DFT results

According to r2SCAN meta-GGA, intermetallic LaRu5 in P6/mmm has a formation energy of 0.17 eV per atom.
According to r2SCAN meta-GGA, intermetallic Ti3Fe in Fm-3m has a formation energy of -0.01 eV per atom.
According to r2SCAN+U, the aluminum vanadium oxide AlVO3 in P-1 has a formation energy of -2.93 eV per atom.
At the r2SCAN meta-GGA level, Sc3TiN4 in Cmmm shows a formation energy of -2.12 eV per atom.
At the r2SCAN meta-GGA level, VCoSi in Pnma shows a formation energy of -0.55 eV per atom.
According to r2SCAN meta-GGA, D03 Cu3Al has a formation energy of -0.18 eV per atom. Experimentally, Cu3Al (phase not stated) has a formation enthalpy of -16.8 kcal/mol, or -0.182 eV/atom (298 K).
According to r2SCAN meta-GGA, intermetallic ThIr3Ga2 in P6/mmm has a formation energy of -0.79 eV per atom.
At the r2SCAN meta-GGA level, intermetallic Sc4TiCo5 in P4/mmm shows a formation energy of -0.32 eV per atom.
At the r2SCAN meta-GGA level, the palladium cadmium antimonide PdCdSb in F-43m shows a formation energy of -0.37 eV per atom.
At the r2SCAN meta-GGA level, Mn2AlB2 MAB phase in Cmmm (no spin) shows a formation energy of -0.34 eV per atom.
At the r2SCAN meta-GGA level, Ca2Sb in I4/mmm shows a formation energy of -1.06 eV per atom.
According to r2SCAN meta-GGA, PbZrF6 (lead hexafluorozirconate) in Cmme has a formation energy of -3.53 eV per atom.
At the r2SCAN meta-GGA level, Pb3O4 (red lead) in Pbam shows a formation energy of -1.13 eV per atom. In experiments on Pb3O4 (tetragonal, P42/mbc), the formation enthalpy is -1.088 eV/atom (298 K).
At the r2SCAN meta-GGA level, the lithium cobalt boride LiCo4B4 in P42/n shows a formation energy of -0.25 eV per atom.
At the DFT (PBEsol) level, the potassium cobalt selenide KCo2Se2 in I4/mmm shows a formation energy of -0.50 eV per atom.
According to r2SCAN+U, the calcium manganese oxide Ca2Mn3O8 in C2/m has a formation energy of -2.43 eV per atom.
At the HSE06 hybrid DFT level, Cu2Al6O5(BO3)4 in Cm shows a formation energy of -2.63 eV per atom.
At the r2SCAN meta-GGA level, the gadolinium gold telluride GdAuTe2 in P-421m shows a formation energy of -1.00 eV per atom.
According to r2SCAN meta-GGA, CaCTeO5 in Pbca has a formation energy of -1.93 eV per atom.
According to r2SCAN meta-GGA, RbMg4As3 in P4/mmm has a formation energy of -0.81 eV per atom.
According to r2SCAN meta-GGA, RuN in F-43m has a formation energy of 0.16 eV per atom.
According to r2SCAN+rVV10, the strontium calcium chloride Sr4CaCl10 in I4/m has a formation energy of -2.89 eV per atom.
According to DFT (PBEsol), the scandium zirconium nitride ScZr3N4 in Pm-3m has a formation energy of -2.00 eV per atom.
According to r2SCAN meta-GGA, cubic lanthanum titanium trioxide has a formation energy of -3.48 eV per atom.